DFT results

We ran harmonic transition-state theory on r2SCAN+rVV10//rev-vdW-DF2 on the reaction Mo((CH3)3CN)2Cl* → Mo((CH3)3CN)2* + Cl* on Mo(110) (remark: the same calculation in rev-vdW-DF2 missed its lab check on barriers; the barrier may be too low, as DFT didn't follow the whole path) and found that its 200 °C forward rate constant, log10(k/s⁻¹) is 11.3, its 300 °C forward rate constant, log10(k/s⁻¹) is 11.5 and its 400 °C forward rate constant, log10(k/s⁻¹) is 11.6. When the reaction CH2C(C)C* → CH2CC* + C* on Ru(0001) is calculated with harmonic transition-state theory on r2SCAN+rVV10//rev-vdW-DF2 (remark: the same calculation in rev-vdW-DF2 missed its lab check on barriers), the 200 °C forward rate constant, log10(k/s⁻¹) is 7.8, the 300 °C forward rate constant, log10(k/s⁻¹) is 8.8, the 400 °C forward rate constant, log10(k/s⁻¹) is 9.5 and the common logarithm of the rate constant of the back reaction in s⁻¹ per site, at 300 °C and unit coverages is 1.1. When the reaction of adsorbed H2 with adsorbed I to give adsorbed HI and adsorbed H on the Al-terminated (110) surface of Al3Ti is calculated with harmonic transition-state theory on RPBE//rev-vdW-DF2, the log10 of the forward rate constant in s⁻¹ at 200 °C, per site at unit coverages is -5.5, the log10 of the forward rate constant in s⁻¹ at 300 °C, per site at unit coverages is -2.8, the log10 of the forward rate constant in s⁻¹ at 400 °C, per site at unit coverages is -0.9 and the common logarithm of the rate constant of the back reaction in s⁻¹ per site, at 300 °C and unit coverages is 11.1. We ran harmonic transition-state theory on r2SCAN+rVV10//rev-vdW-DF2 on the reaction Ir(CH2CHCH2)(CO)3* + O* → Ir(CH2CHCH)(CO)3* + OH* on Ir(111) (remark: the same calculation in rev-vdW-DF2 missed its lab check on barriers; a bond is so stretched that an adsorbate may be little more than its pieces; a ligand is bound by another atom than usual) and found that its log10 of the forward rate constant in s⁻¹ at 200 °C, per site at unit coverages is -1.0, its log10 of the forward rate constant in s⁻¹ at 300 °C, per site at unit coverages is 1.3 and its log10 of the forward rate constant in s⁻¹ at 400 °C, per site at unit coverages is 3.0. We ran harmonic transition-state theory on r2SCAN+rVV10//rev-vdW-DF2 on the reaction CH* → C* + H* on Si-terminated hexagonal MoSi2(10-11) (remark: the same calculation in rev-vdW-DF2 missed its lab check on barriers) and found that its 200 °C forward rate constant, log10(k/s⁻¹) is -3.5, its 300 °C forward rate constant, log10(k/s⁻¹) is -0.6, its 400 °C forward rate constant, log10(k/s⁻¹) is 1.5 and its common logarithm of the rate constant of the back reaction in s⁻¹ per site, at 300 °C and unit coverages is -0.2. When the reaction Ir(acac)* + H* → Ir* + Hacac* on Si-terminated IrSi(011) (axes b < a < c) (Hacac: acetylacetone (enol), acac: acetylacetonate) is calculated with harmonic transition-state theory on r2SCAN+rVV10//rev-vdW-DF2 (remark: the same calculation in rev-vdW-DF2 missed its lab check on barriers), the log10 of the forward rate constant in s⁻¹ at 200 °C, per site at unit coverages is -5.3, the log10 of the forward rate constant in s⁻¹ at 300 °C, per site at unit coverages is -2.1, the log10 of the forward rate constant in s⁻¹ at 400 °C, per site at unit coverages is 0.2 and the common logarithm of the rate constant of the back reaction in s⁻¹ per site, at 300 °C and unit coverages is 6.4. We ran harmonic transition-state theory on r2SCAN+rVV10//rev-vdW-DF2 on *SiHF → *SiH + *F over Rh(111) (remark: the same calculation in rev-vdW-DF2 missed its lab check on barriers; the slab's lower magnetic state isn't used) and found that its 200 °C forward rate constant, log10(k/s⁻¹) is 0.5, its 300 °C forward rate constant, log10(k/s⁻¹) is 2.6, its 400 °C forward rate constant, log10(k/s⁻¹) is 4.1 and its common logarithm of the rate constant of the back reaction in s⁻¹ per site, at 300 °C and unit coverages is 10.3. When the elementary step AlHI* → AlH* + I* at the Al/Ir-terminated (110) surface of IrAl is calculated with harmonic transition-state theory on optB88-vdW//rev-vdW-DF2 (remark: the same calculation in rev-vdW-DF2 missed its lab check on barriers; a bond is so stretched that an adsorbate may be little more than its pieces; the barrier may be far too high, as the path may not begin at the reactant's lowest pose; DFT didn't follow the whole path; the saddle is mainly another motion than the bond's breaking), the 200 °C forward rate constant, log10(k/s⁻¹) is 4.4, the 300 °C forward rate constant, log10(k/s⁻¹) is 5.8 and the 400 °C forward rate constant, log10(k/s⁻¹) is 6.8. When the reaction Ti(N(CH3)2)2(C2H5)Cl* → Ti(N(CH3)2)2Cl* + C2H5* on Al-terminated γ-TiAl(110) is calculated with harmonic transition-state theory on rev-vdW-DF2 (remark: this method missed its lab check on barriers), the 200 °C forward rate constant, log10(k/s⁻¹) is 7.6, the 300 °C forward rate constant, log10(k/s⁻¹) is 8.7, the 400 °C forward rate constant, log10(k/s⁻¹) is 9.4 and the common logarithm of the rate constant of the back reaction in s⁻¹ per site, at 300 °C and unit coverages is 5.3. We ran harmonic transition-state theory on rev-vdW-DF2 on the reaction H2O* + I* → HI* + OH* on Al-terminated Al3Ta(110) (remark: this method missed its lab check on barriers; a lower minimum lies just before the saddle) and found that its log10 of the forward rate constant in s⁻¹ at 200 °C, per site at unit coverages is 6.9, its log10 of the forward rate constant in s⁻¹ at 300 °C, per site at unit coverages is 7.7 and its log10 of the forward rate constant in s⁻¹ at 400 °C, per site at unit coverages is 8.2. When the reaction cyclo[CH2CH2CHCHCH]* → CpH* + H* on Si-terminated MnP-type RhSi(011) (axes b < a < c) is calculated with harmonic transition-state theory on rev-vdW-DF2 (remark: this method missed its lab check on barriers), the 200 °C forward rate constant, log10(k/s⁻¹) is 5.7, the 300 °C forward rate constant, log10(k/s⁻¹) is 7.1, the 400 °C forward rate constant, log10(k/s⁻¹) is 8.1 and the common logarithm of the rate constant of the back reaction in s⁻¹ per site, at 300 °C and unit coverages is 5.7. We ran harmonic transition-state theory on rev-vdW-DF2 on Rh(PF3)2* → Rh(PF3)* + PF3* on Al/Rh-terminated RhAl(110) (remark: this method missed its lab check on barriers; an earlier saddle may be higher) and found that its 200 °C forward rate constant, log10(k/s⁻¹) is 6.0, its 300 °C forward rate constant, log10(k/s⁻¹) is 7.1, its 400 °C forward rate constant, log10(k/s⁻¹) is 7.9 and its common logarithm of the rate constant of the back reaction in s⁻¹ per site, at 300 °C and unit coverages is 7.4. We ran harmonic transition-state theory on RPBE//rev-vdW-DF2 on Al–I bond scission of AlI* to Al* + I* over Cu(111) (remark: an earlier saddle may be higher) and found that its 200 °C forward rate constant, log10(k/s⁻¹) is 4.9, its 300 °C forward rate constant, log10(k/s⁻¹) is 6.3, its 400 °C forward rate constant, log10(k/s⁻¹) is 7.3, its common logarithm of the rate constant of the back reaction in s⁻¹ per site, at 300 °C and unit coverages is 12.2 and its log₁₀ of the surface reaction probability per collision from the gas phase at 300 °C is 0.0.